Computed values

Formula & Symmetry & Theory & Remark & ΔEf [eV/atom] \\
\hline
NaKTe & F-43m, cubic & GGA-PBEsol & - & -0.91 \\
Cu6ZnAl & P-6m2, hexagonal & PET-OMAD-S (machine-learned potential) & - & -0.14 \\
Sr2PtGe & Amm2 & GGA-PBEsol & - & -0.72 \\
In3Ga2AlSb6 & P3m1 & PET-MAD-S 1.6 (machine-learned potential) & - & -0.21 \\
TaV3Pd4 & I4mm, tetragonal & r²SCAN & - & -0.22 \\
SrV2PdS8 & P-3, trigonal & GGA-PBEsol & - & -0.71 \\
ordered Mg0.5Zn0.5Hf1.25Zr0.75 & Imm2, orthorhombic & DFT-LDA & doubtful: it includes the strain energy of another functional's geometry & -0.06 \\
Sr4Zr3PbO12 & P-1, triclinic & rSCAN & doubtful: it includes the strain energy of another functional's geometry & -3.23 \\
Ta2Mo4CrWN4 & I4mm, tetragonal & GGA-PBEsol & - & -0.60 \\
V4GaGe & P4/mmm, tetragonal & r²SCAN & - & -0.30 \\
Rh6ZnAgGa4 & I4/mmm, tetragonal & GGA-PBEsol & - & -0.53 \\
AuBiO2 & C2/m, monoclinic & HSE & - & -0.65 \\
ordered In0.6Ga0.4P0.8Sb0.2 & Cm, monoclinic & N12 & - & -0.21 \\
Nb4TaMo3 & P4/mmm, tetragonal & HSE & doubtful: it includes the strain energy of another functional's geometry & -0.11 \\
Ag5Sn & R32, rhombohedral & r2SCAN+SOC & - & 0.02 \\
PtRuCuAl3 & Pmm2, orthorhombic & PET-OMAD-S (machine-learned potential) & - & -0.21 \\
BaMgAlSn2 & I-4m2 & SevenNet-0 (machine-learned potential) & - & -0.44 \\
ScSi & Pnma, orthorhombic & MACE-MPA-0 (machine-learned potential) & - & -0.82 \\
ZrSn2S6 & C2/m, monoclinic & MACE-MPA-0 (machine-learned potential) & doubtful: it includes the strain energy of another functional's geometry & -0.72 \\
RaMgBiH & P3m1, trigonal & PET-MAD-S 1.6 (machine-learned potential) & - & -0.71 \\
TaRu5 & P-62m, hexagonal & GGA-PBEsol & - & -0.09 \\
NbWSnP & Imm2 & TM & - & -0.23 \\
NbPdAl & I4mm, tetragonal & r2SCAN+SOC & - & -0.61 \\
TiMoPtAl3 & Amm2, orthorhombic & HSE & - & -0.66 \\